We ran DFT-PBEsol on a (11-20)-oriented ordered ZnSe₀.₅Te₀.₅ surface (#156) (4.1-Å-thick slab) and found that its ionisation energy is 5.79 eV.
When a (11-20)-oriented CCaFKO₃ surface (#187) (7.7-Å-thick slab) is calculated with DFT-r2SCAN, the ionisation energy is 5.97 eV.